DFT results

crystal & case & functional & remark & result \\
\hline
otherwise H-covered Si(001)-2×1 with rebonded SB steps & reaction Ge2H6(g) → GeH3* + GeH3* (dissociative adsorption) at the two atoms of the upper terrace's last dimer (bare Si and bare Si), 4.73 nm² cell & transition-state theory on HSE06-D3(BJ)//r2SCAN+rVV10 with a ωB97M-V cluster correction & r2SCAN+rVV10 missed its lab check on barriers & common logarithm of the barrier-crossing frequency per free site, in s⁻¹, from the gas at 1 Torr and 400 °C -0.8; common logarithm of the barrier-crossing frequency per free site, in s⁻¹, from the gas at 1 Torr and 600 °C -0.2; common logarithm of the barrier-crossing frequency per free site, in s⁻¹, from the gas at 1 Torr and 800 °C 0.2; common logarithm of the barrier-crossing frequency per free site, in s⁻¹, from the gas at 1 Torr and 1000 °C 0.5; log10 k$_{ads}$→TS (k in s⁻¹) at 400 °C 7.1; log10 k$_{ads}$→TS (k in s⁻¹) at 600 °C 8.3 \\
α-cristobalite SiO$_2$(101) terminated by 4.9 non-geminal single silanol groups per nm² & reaction O-SiH3* + H2O → O-SiH2(OH)* + H2 (co-reactant's ligand exchange; following O-H* + SiH3(NiPr2) → O-SiH3* + HNiPr2; the grafted Si is bonded to one O of the surface), 1.63 nm² cell & transition-state theory on rev-vdW-DF2//r2SCAN+rVV10 & r2SCAN+rVV10 missed its lab check on barriers & common logarithm of the barrier-crossing frequency per free site, in s⁻¹, from the gas at 1 Torr and 100 °C -7.1; common logarithm of the barrier-crossing frequency per free site, in s⁻¹, from the gas at 1 Torr and 200 °C -5.7; common logarithm of the barrier-crossing frequency per free site, in s⁻¹, from the gas at 1 Torr and 300 °C -4.8; common logarithm of the barrier-crossing frequency per free site, in s⁻¹, from the gas at 1 Torr and 400 °C -4.1; log10 k$_{ads}$→TS (k in s⁻¹) at 100 °C -4.1; log10 k$_{ads}$→TS (k in s⁻¹) at 200 °C -1.1 \\
Si(001)-(2×1):H & reaction PH3(g) + H* → PH2* + H2(g) (exchange with a surface group; the two bonds swap partners) at a surface Ge atom next to Si, 2.36 nm² cell & transition-state theory on ωB97M-V//r2SCAN+rVV10 with a CCSD(T) cluster correction & not checked against measurements & common logarithm of the barrier-crossing frequency per free site, in s⁻¹, from the gas at 1 Torr and 400 °C -14.1; common logarithm of the barrier-crossing frequency per free site, in s⁻¹, from the gas at 1 Torr and 600 °C -10.0; common logarithm of the barrier-crossing frequency per free site, in s⁻¹, from the gas at 1 Torr and 800 °C -7.5; common logarithm of the barrier-crossing frequency per free site, in s⁻¹, from the gas at 1 Torr and 1000 °C -5.7; log10 k$_{ads}$→TS (k in s⁻¹) at 400 °C -6.4; log10 k$_{ads}$→TS (k in s⁻¹) at 600 °C -2.1 \\